Simulation summary

monoclinic In3BiS6 (space group P21/m) by DFT (PBEsol) → transverse acoustic velocity v_T in polycrystalline form 1.878 km s⁻¹, θ_D from the mean sound velocity 218.2 K
cubic Fe3Ge (space group Pm-3m), point defect Cd_Ge, 1 in 8 by DFT (PBEsol) → lattice constant a 3.605 Å, average nearest-neighbor distance at the 12-coordinate dopant site 2.596 Å, volumetric strain based on volume per atom 1.815 %
monoclinic CdTlRbSe2 (space group C2/m), point defect Pb_Tl, 16.7% Pb by optB88-vdW → calculated widest gap in the density of states around E_F 1.061 eV, calculated occupied-unoccupied gap 0.000 eV
InGa6AlSb8 (space group P1), neutral Sb vacancy (site 7 of 8), 32-atom cell by DFT (PBEsol) → calculated occupied-unoccupied gap 0.000 eV
orthorhombic Al6Cu3Ni2Co (space group Cmmm) by DFT (r2SCAN) (remark: doubtful: it includes the strain energy of another functional's geometry) → formation enthalpy -0.46 eV atom⁻¹
cubic GaY3N (space group Pm-3m), neutral point defect v_Y, 40-atom cell by DFT (r2SCAN) → mean outward displacement of first-shell atoms from the defect site 0.090 Å, largest displacement of a host atom 0.192 Å
monoclinic YHOSe (space group P21/m), (1 0 0) face, 5.1 Å film by r²SCAN+D3(BJ)-ATM → EA 2.67 eV
La4AsTe3 (space group I4/mmm) by hybrid DFT (HSE06) → K_0 61 GPa
triclinic Ga5In2P3Sb4 (space group P1), point defect Si_Ga (site 3 of 5), 1 in 15 by DFT (r2SCAN) (remark: doubtful) → substitution energy 1.37 eV
orthorhombic RuCo3La2Ge4 (space group C222), point defect Al_Co (site 2 of 3), 1 in 9 by DFT (r2SCAN) (remark: doubtful) → total spin moment per cell 4.39 μB
stannite CdCu2SiTe4, point defect Bi_Cu, 1 in 8 by DFT (PBEsol) (remark: doubtful) → substitution energy 2.45 eV
D022 Al3V (space group I4/mmm), point defect Pd_V, 1 in 9 by mBEEF → N(E) within ~0.4 eV of E_F 0.233 states/eV per atom
rhombohedral Ru2BiScO6 (space group R3), point defect Hf_Sc, 1 in 4 by HSE12 (remark: doubtful: the average over energy may be far from the value at the Fermi level itself, and can even change the other way) → N(E) within ~0.4 eV of E_F 0.253 states/eV per atom
monoclinic Ga3In3P4Sb2 (space group Cm) by MACE-MPA-0 (machine-learned potential) → speed of sound (longitudinal, polycrystalline) 4.463 km s⁻¹, transverse acoustic velocity v_T in polycrystalline form 2.402 km s⁻¹, θ_D from the mean sound velocity 267.8 K
monoclinic NiSiO3 (space group C2/c), neutral point defect v_Ni (4-fold site), 40-atom cell by hybrid DFT (HSE06) → mean outward displacement of first-shell atoms from the defect site 0.202 Å, largest displacement of a host atom 0.344 Å
orthorhombic ordered Rb0.5Li0.5Cl (space group Cmcm) by DFT (r2SCAN) → cell volume per atom 26.8 Å^3/atom
rock-salt InP (space group Fm-3m), point defect Ni_In, 1 in 16 by DFT (PBEsol) → N(E) within ~0.4 eV of E_F 0.465 states/eV per atom
tetragonal B4PAsSb2 (space group I-42m), neutral point defect v_B, 32-atom cell, from the pure elements by MS0 (remark: doubtful: it includes the strain energy of another functional's geometry) → ΔE_f 1.79 eV
orthorhombic MoV2HfO10 (space group Pmn21), point defect Sn_V (site 2 of 2), 1 in 4 by hybrid DFT (HSE06) → calculated occupied-unoccupied gap 1.979 eV, total spin moment per cell 1 μB, largest atomic spin magnetic moment 0.782 μB
tetragonal Ra2GeO4 (space group I4/mmm), (0 0 1) face, 20.0 Å film by DFT (PBEsol) → surface energy 0.25 J m⁻²
tetragonal Pt3Ru (space group P4/mmm), (1 1 0) face, 5.8 Å film by DFT (PBEsol) → surface energy 2.56 J m⁻²
CuTiO3 (space group P-1), N substituting for O (site 3 of 3), 1 in 18 by DFT-LDA (remark: doubtful) → total spin moment per cell 0.000 μB, largest atomic spin magnetic moment 0.000 μB
CoPt2Ni9 (space group P-3m1) by DFT (PBEsol) → magnetic moment 0.68 μB per atom
Hf6CoPd2 (space group Amm2) by PET-OMat-S (machine-learned potential) → cell volume per atom 19.2 Å^3/atom
tetragonal BiAg2BaAs (space group P4/nmm), (1 0 0) face, 9.4 Å film by DFT (PBEsol) → N(E) within ~0.2 eV of E_F 0.394 states/eV per atom
tetragonal Pt2ScLa (space group P4/mmm) by DFT (r2SCAN) → lattice constant a 3.435 Å, lattice parameter c 7.079 Å, density ρ 11.41 g/cm3, mean nearest-neighbour distance 2.929 Å, La–neighbour distance averaged over the 14 closest atoms 3.306 Å
Al4Te3S (space group Pm-3m) by DFT (PBEsol) (remark: doubtful: the cell and its end members may not have kept one structure) → E_mix (ref. AlTe and AlS, both Fm-3m) 66.85 meV per atom
In3AlP3As (space group Cm), neutral In-on-Al antisite (next to 3 As and 1 P), 32-atom cell by DFT (r2SCAN) → calculated widest gap in the density of states around E_F 1.264 eV, calculated occupied-unoccupied gap 1.264 eV
scheelite WSrO4, point defect Ir_W, 1 in 4 by DFT (r2SCAN) → lattice constant a 5.447 Å, lattice parameter c 11.97 Å, average nearest-neighbor distance at the 4-coordinate dopant site 1.820 Å, volumetric strain based on volume per atom 0.350 %
monoclinic Sn2MgNa6 (space group C2/m), (0 0 1) face, 9.2 Å film by MACE-MPA-0 (machine-learned potential) → surface energy 0.23 J m⁻²
L12 FeNi3 (space group Pm-3m), point defect Cr_Ni, 1 in 24 by DFT (r2SCAN) → N(E) within ~0.4 eV of E_F 0.685 states/eV per atom, degree of spin polarisation around E_F -44.23 %, total spin moment per cell 42.98 μB, largest atomic spin magnetic moment 3.141 μB
tetragonal Zn2HgMgSe4 (space group I-42m) by hybrid DFT (HSE06) → calculated widest gap in the density of states around E_F 1.955 eV, calculated occupied-unoccupied gap 1.955 eV